| crystal | space group | case | theory | ΔE vs. the undeformed cell [meV atom⁻¹] | axial stress under uniaxial loading (tensile positive) [GPa] |
|---|---|---|---|---|---|
| Mg2ZnO3 | P4/nmm, No. 129 | uniaxial [100] strain of +3%, laterally clamped | r²SCAN | 8.199 | 9.345 |